DFT results

| compound | space group | system | method | remark | result |
|---|---|---|---|---|---|
| tetragonal Ba2RuN2 | #139 | lutetium-for-barium substitution, 1 out of 10 | SOGGA | - | substitutional energy -0.72 eV |
| YAl3O6 | - | film with its surfaces parallel to the (100) planes, ≈10-Å-thick layer with the outermost Al substituted by In, indices in the ordered crystal's lattice basis | DFT (PBEsol) | doubtful: the cells may differ in a second way, such as a distortion that only some of them made, so their differences needn't come from the stated change | computed E_gap 1.66 eV |
| full-Heusler VRu2Ga | - | neutral vanadium on the gallium site, 32-atom host supercell | r2SCAN meta-GGA | - | near-Fermi-level density of states (DOS, window half-width ≈ 0.4 eV) 0.529 states/eV per atom |
| monoclinic Ta2NbNi3Al6 | #8 | neutral nickel vacancy (next to 4 Al, 3 Ni and 4 Ta), 36-atom host supercell | r2SCAN meta-GGA | - | mean radial shift ⟨Δr⟩ of the defect's first neighbours (negative if inward) -0.010 Å; maximum atomic displacement in the host lattice 0.125 Å |
| hexagonal WRh3 | #194 | indium-for-rhodium substitution, 1 out of 18 | DFT (PBEsol) | - | substitutional energy 1.25 eV |
| Zr8In2C3N3 | P-3m1 | neutral Zr-on-In antisite, 48-atom cell | MS-PBEl | - | near-Fermi-level density of states (DOS, window half-width ≈ 0.4 eV) 0.344 states/eV per atom |
| tetragonal Ag5Al | #123 | neutral silver on the aluminum site, 24-atom host supercell | r2SCAN+D3(BJ)-ATM | - | near-Fermi-level density of states (DOS, window half-width ≈ 0.4 eV) 0.282 states/eV per atom |
| ZnC4H2O4 | C2/c | P substituting for C (next to 1 H), 6.25% P | DFT (PBEsol) | - | cell spin magnetic moment 1 Bohr magnetons; largest single-site spin moment (m_max) 0.135 Bohr magnetons |